Computed values

Task: estimate the vdW-DF2 result for orthorhombic F₆NO₂Pt in Cmmm.
Answer: magnetization M 0.10 μB/atom

Q: What does DFT (PBEsol) give for stannite CoCu₂Se₄Sn?
A: The magnetization M is 0.00 μB/atom.

Q: What does AM05 give for tetragonal BaMn₂OP₂ in P4/mmm?
A: The magnetization M is 0.00 μB/atom.

Q: What does WC give for TbSBr in P4/nmm?
A: The magnetization M is 2.00 μB/atom.